Computed values

Formula & System & Functional & Remark & ¹⁷O NMR quadrupolar coupling parameter C_Q [MHz] & η (EFG) \\
\hline
reduced-density amorphous InGaZnO4 (ρ = 5.53 g cm⁻³) & O atom (bonded to 1 In and 2 Ga; 2.75 Å from the defect) at interstitial H (charge -1; as H on metal; nearest metals Ga at 1.5 Å, Ga at 2.5 Å, Zn at 2.8 Å, Ga at 3.3 Å and Ga at 3.4 Å) & r2SCAN meta-GGA & such values missed their lab check; a learned potential made the glass; usually not the lowest form at this charge; includes a lasting rearrangement of the glass & 5.99 & 0.79 \\